{"formula": "TiSiO4", "sg": "C2", "case": "+1.5% biaxial strain in the (001) plane", "xc": "RPBE", "calculated band gap Eg [eV]": 3.77}
{"formula": "rock-salt zirconium nitride", "case": "(001) in-plane biaxial strain of +1.2%", "xc": "PBEsol", "density of electronic states g(E) within roughly 0.2 eV on either side of the Fermi level [states/eV per atom]": 0.334, "mean Fermi velocity ⟨vF⟩ [10⁵ m/s]": 10.08, "E_strain [meV/atom]": 6.494, "mean in-plane stress σ∥ (positive = tensile) [GPa]": 7.334}
{"formula": "Cs₂NaAuCl₆ (cesium sodium gold chloride)", "sg": "I4/mmm", "xc": "PBE", "electron band mass [m₀]": 1.83}
{"formula": "MnP-type FeAs", "sg": "Pnma", "experiment": "ordered moment 0.5 μB (MnP type, for Fe, double-helical spin order)", "xc": "LDA", "largest local magnetic moment (spin contribution) [μ_B]": 0.915}
{"formula": "SnSi₅ (tin silicide)", "sg": "Imm2", "case": "(001) in-plane biaxial strain of -3%, no out-of-plane cell relaxation", "xc": "PET-OMAD-S (machine-learned potential)", "remark": "without LO-TO splitting", "highest phonon wavenumber at q = 0 (without LO–TO splitting) [cm-1]": 526}
{"formula": "BaSrTiSnO6", "sg": "Pmmm", "xc": "PET-OMat-S+D3(BJ) (machine-learned potential)", "remark": "without LO-TO splitting", "highest phonon wavenumber at q = 0 (without LO–TO splitting) [cm-1]": 751}
{"formula": "Zn₄MgSe₃Te₂", "sg": "R3m", "xc": "PW91", "electron band mass [m₀]": 0.10}
{"formula": "ZnMgGe₂O₆", "sg": "Pmc2₁", "xc": "PBE", "remark": "doubtful", "harmonic average of the effective mass of holes over crystal directions [m₀]": 2.931}
{"formula": "w-BN", "sg": "P63mc", "experiment": "BN (cubic, F-43m): shear modulus 409 GPa (isotropic average); BN (α, P63/mmc): Young's modulus 33.73 GPa (ceramic, 298 K, hot-pressed, perpendicular to pressing direction)", "xc": "PET-OMat-S (machine-learned potential)", "polycrystalline shear modulus in the Voigt-Reuss-Hill approximation [GPa]": 376.2, "polycrystalline Young's modulus (Hill) [GPa]": 837.2, "elastic stiffness coefficient c11 [GPa]": 910.3, "elastic stiffness coefficient c12 [GPa]": 143.6, "elastic stiffness coefficient c13 [GPa]": 28.09, "elastic stiffness coefficient c33 [GPa]": 1021}
{"formula": "BaNi₂As₂ (barium nickel arsenide)", "sg": "C2/m", "case": "(001) in-plane biaxial strain of -1%", "xc": "PBE", "largest Ba–ligand distance in the first coordination shell [angstrom]": 4.210, "(001) out-of-plane strain [%]": 0.773}
{"formula": "AlRhCu₂ intermetallic", "sg": "P4/mmm", "xc": "SevenNet-l3i5 (machine-learned potential)", "volume per atom [Å^3/atom]": 13.1}
{"formula": "Hf₄ZrSe₁₀ (hafnium zirconium selenide)", "sg": "P3̄m1", "case": "(0001) in-plane biaxial strain of -2.4%, no out-of-plane cell relaxation", "xc": "SevenNet-l3i5+D3(BJ) (machine-learned potential)", "E_strain [meV/atom]": 11.82, "mean in-plane stress σ∥ (positive = tensile) [GPa]": -3.360}
{"formula": "CoMo₃ intermetallic", "sg": "R3̄m", "xc": "PET-OMat-S (machine-learned potential)", "remark": "not the ground state", "E_form [eV atom⁻¹]": 0.21}
{"formula": "FeAuGa2", "sg": "P4/mmm", "xc": "PBEsol", "density of electronic states g(E) within roughly 0.2 eV on either side of the Fermi level [states/eV per atom]": 0.487, "mean Fermi velocity ⟨vF⟩ [10⁵ m/s]": 4.035, "polycrystalline shear modulus in the Voigt-Reuss-Hill approximation [GPa]": 17.00, "elastic stiffness coefficient c11 [GPa]": 243.8, "elastic stiffness coefficient c12 [GPa]": 98.04, "elastic stiffness coefficient c13 [GPa]": 134.5}
{"formula": "TiGa8", "sg": "I4/mmm", "xc": "PET-OMAD-S (machine-learned potential)", "elastic stiffness coefficient c11 [GPa]": 39.63, "elastic stiffness coefficient c12 [GPa]": 124.6, "elastic stiffness coefficient c13 [GPa]": 56.46, "elastic stiffness coefficient c33 [GPa]": 105.3, "elastic stiffness coefficient c44 [GPa]": -49.96}
{"formula": "CdPb₃Cu₂O₆ (cadmium lead copper oxide)", "sg": "P4mm", "case": "at the lattice parameters of CdSn₃Cu₂O₆", "xc": "LDA", "remark": "doubtful", "largest local magnetic moment (spin contribution) [μ_B]": 0.001}